compound & space group & theory & electronic permittivity by r2SCAN \\
\hline
Cs$_4$SnF$_6$ & Cm, monoclinic & r2SCAN & 2.47 \\